Within HSE, ZnWN2 [P63/mmc] is found to have a volume of 10 Å3/atom. MoRh2Al5 [Cm] was studied in r²SCAN, where its volume equals 14 Å3/atom.